We ran r2SCAN on the (11-20) Hf3NSi3TaW surface (P6_322) and found that its E_vac − EF is 4.46 eV.
We ran r2SCAN on the (010) surface of Cu2Al (Cmcm) and found that its E_vac − EF is 4.67 eV.
When the (010) OsSc2 surface (Pnma) is calculated with r2SCAN, the E_vac − EF is 3.28 eV.
We ran r2SCAN on the (11-26) InMg2Pt surface (P6_3/mmc) and found that its E_vac − EF is 3.77 eV.
We ran r2SCAN on the (11-1) Co3Sc2Si5 surface (C2/c) and found that its E_vac − EF is 4.30 eV.
We ran r2SCAN on the (112) N2ThTi surface (Pnma) and found that its E_vac − EF is 3.06 eV.
We ran r2SCAN on the (110) Bi2Fe4Si surface (I4/mcm) and found that its E_vac − EF is 4.32 eV.
When the (10-2) surface of Ta15C13 (C2/m) is calculated with r2SCAN, the E_vac − EF is 3.57 eV.
We ran r2SCAN on the (10-12) surface of La5Si3 (P63/mcm) and found that its E_vac − EF is 2.90 eV.
We ran r2SCAN on the (210) CsCl-type InRh surface and found that its E_vac − EF is 4.37 eV.
When the (101) CsReTe3W2 surface (P2_1/m) is calculated with r²SCAN+rVV10, the E_vac − EF is 2.97 eV.
We ran r2SCAN on the (100) Al2Zr surface (Fd-3m) and found that its E_vac − EF is 3.78 eV.